First-principles data

In2PBr (Pmn21), isolated sheet, 2-layer slab
functional: HSE06@PBE
remark: doubtful: the k-points may have missed a band edge, or a crossing of bands
calculated band-gap energy: 0.71 eV

hexagonal ZrO (P-62m)
functional: WC
electronic DOS in a window of about ±0.4 eV centered on the Fermi energy: 0.101 states/eV per atom

Ti5SiN8 (I-4), neutral point defect V_Ti (site 1 of 2), vs. pure elements, 28 atoms/cell
functional: LAK
remark: doubtful: it includes the strain energy of another functional's geometry
ΔEf: 11.10 eV

AlB2-type Al2Th, (11-20) face, 8.8 Å thick film
functional: PBEsol
electronic DOS in a window of about ±0.2 eV centered on the Fermi energy: 0.822 states/eV per atom

ordered WS1.5Te0.5 (P3m1), neutral point defect V_S (site 3 of 3), vs. pure elements, 24 atoms/cell
functional: PET-OMat-S (machine-learned potential)
remark: doubtful: it includes the strain energy of another functional's geometry
ΔEf: 3.10 eV

NiPtV (Imm2)
functional: PBEsol
average volume per atom: 12.6 A^3/atom

Ruddlesden-Popper MnSr2O4, neutral point defect Mn_Sr, supercell size: 28 atoms
functional: PBEsol
remark: doubtful: the moment doesn't fit the electron count, so bands are partly filled on this k-mesh
total magnetic moment per cell: 4.778 μB
largest atomic spin magnetic moment: 4.100 μB

TiGeSi (C2/c), (001) face, 6.5 Å thick film
functional: LDA
workfunction: 4.20 eV

B1 barium sulfide, (001) face, 19.3 Å thick film
functional: r2SCAN
ionization energy: 4.38 eV
lab value: BaS (cubic, Fm-3m): ionisation energy 4.9 eV (298 K, photoelectric threshold)

Nb3SnSe8, sheet
functional: PBEsol
calculated band-gap energy: 0.00 eV

CdZnTe2 (P3m1), neutral Te vacancy (next to 1 Cd and 3 Zn), 36-atom cell
functional: HSE06@PBE
calculated maximum gap around the Fermi energy: 1.489 eV
calculated E_gap (HOMO-LUMO): 1.489 eV

GaAlB4N6 (Pm), neutral point defect V_N (site 3 of 6), supercell size: 24 atoms
functional: LDA
total magnetic moment per cell: 0.958 μB
largest atomic spin magnetic moment: 0.107 μB